DFT results

We ran ωB97X-D3(BJ) on the transition state of the gas-phase ligand exchange AlF3 + SiH(CH3)3 → AlHF2 + SiF(CH3)3 (singlet path) and found that its imaginary frequency ν‡ (absolute value) is 222 1/cm, its length of the additional Al-Si bond between the two reactants is 2.79 angstrom, its Al–Si Mayer BO (additional inter-reactant bond) is 0.18 and its Hirshfeld charge of the first reactant fragment is -0.18 e.
When the gas-phase TS for protolytic formation of SiH$_{2}$F$_{2}$ from SiHF$_{3}$ and H$_{2}$ with release of HF (singlet PES) is calculated with ωB97X-D3(BJ), the imaginary frequency ν‡ (absolute value) is 1054 1/cm, the length of the additional Si-H bond between the two reactants is 1.77 angstrom, the Si–H Mayer BO (additional inter-reactant bond) is 0.20 and the Hirshfeld charge of the first reactant fragment is -0.11 e.
We ran ωB97X-D3(BJ) on the transition state of the gas-phase abstraction WO2Cl2 + GeH3 → WO2Cl + GeH3Cl (doublet path) and found that its imaginary frequency ν‡ (absolute value) is 186 1/cm, its length of the additional W-Ge bond between the two reactants is 2.90 angstrom, its W–Ge Mayer BO (additional inter-reactant bond) is 0.36, its Hirshfeld charge of the first reactant fragment is -0.28 e and its sum of atomic spin populations over the first reactant is 0.81.
We ran ωB97X-D3(BJ) on the first-order saddle point along the gas-phase abstraction path from SiH(CH$_{3}$)$_{3}$ + NH$_{2}$ to Si(CH$_{3}$)$_{3}$ + NH$_{3}$ (along the doublet reaction coordinate) and found that its imaginary frequency ν‡ (absolute value) is 962 1/cm, its length of the additional Si-N bond between the two reactants is 3.07 angstrom, its Si–N Mayer BO (additional inter-reactant bond) is 0.14, its Hirshfeld charge of the first reactant fragment is 0.09 e and its sum of atomic spin populations over the first reactant is 0.36.
When the transition structure for gas-phase silyl-group transfer between HfI$_{4}$ and SiHCl$_{3}$ to form Hf(SiCl$_{3}$)I$_{3}$ and HI (singlet PES) is calculated with ωB97X-D3(BJ), the imaginary frequency ν‡ (absolute value) is 245 1/cm, the length of the additional Hf-Cl bond between the two reactants is 2.71 angstrom, the Hf–Cl Mayer BO (additional inter-reactant bond) is 0.41 and the Hirshfeld charge of the first reactant fragment is 0.01 e.
When the transition state of the gas-phase protolysis Pt(MeCp)(CH3)2Cl + HCl → Pt(MeCp)(CH3)Cl2 + CH4 (reaction step 2 of 2 on the singlet potential energy surface) is calculated with ωB97X-D3(BJ), the imaginary frequency ν‡ (absolute value) is 126 1/cm, the length of the additional Pt-H bond between the two reactants is 2.07 angstrom, the Pt–H Mayer BO (additional inter-reactant bond) is 0.17 and the Hirshfeld charge of the first reactant fragment is 0.58 e.
When the transition state of the gas-phase reaction Hf(CH3O)(MeCp)2(CH3) + cyclo[OSiH2OSiH2OSiH2] → Hf(OSiH2OSiH2OSiH2CH3)(CH3O)(MeCp)2 (singlet path; second reactant: a molecular model of a siloxane ring of three Si; surface modeled: silica) is calculated with ωB97X-D3(BJ), the imaginary frequency ν‡ (absolute value) is 117 1/cm and the Hirshfeld charge of the first reactant fragment is 0.14 e.
We ran ωB97X-D3(BJ) on the transition state of the gas-phase insertion SiH(N(CH3)2)3 + GeH2 → CH3N(CH3)Si(GeH3)(N(CH3)2)N(CH3)CH3 (singlet PES) and found that its imaginary frequency ν‡ (absolute value) is 218 1/cm and its Hirshfeld charge of the first reactant fragment is 0.09 e.
We ran ωB97X-V on the oxidative addition (OA) saddle point of the gas-phase reaction RuCl4 + N2H4 → Ru(NH2)2Cl4 (singlet pathway, elementary step 1 of 2) (remark: spin-contaminated) and found that its imaginary frequency ν‡ (absolute value) is 157 1/cm, its Hirshfeld charge of the first reactant fragment is -0.33 e and its first-reactant net spin population, absolute value is 0.04.
We ran ωB97X-D3(BJ) on the transition state of the gas-phase protolysis Pt(MeCp)(CH3)3 + (CH3)3CNH2 → Pt((CH3)3CNH)(MeCp)(CH3)2 + CH4 (singlet PES) and found that its imaginary frequency ν‡ (absolute value) is 1462 1/cm, its length of the additional Pt-H bond between the two reactants is 1.94 angstrom, its Pt–H Mayer BO (additional inter-reactant bond) is 0.12 and its Hirshfeld charge of the first reactant fragment is 0.06 e.
We ran ωB97X-D3(BJ) on the gas-phase TS for protolytic formation of SiH$_{2}$(NH$_{2}$)$_{2}$ from SiH$_{2}$ClNH$_{2}$ and NH$_{3}$ with release of HCl (singlet PES) and found that its imaginary frequency ν‡ (absolute value) is 81 1/cm and its Hirshfeld charge of the first reactant fragment is -0.31 e.
When the gas-phase TS for protolytic formation of TiCl$_{3}$I from Ti(CH$_{3}$)Cl$_{3}$ and HI with release of CH$_{4}$ (singlet PES) is calculated with ωB97X-D3(BJ), the imaginary frequency ν‡ (absolute value) is 386 1/cm, the length of the additional Ti-H bond between the two reactants is 2.10 angstrom, the Ti–H Mayer BO (additional inter-reactant bond) is 0.13 and the Hirshfeld charge of the first reactant fragment is -0.06 e.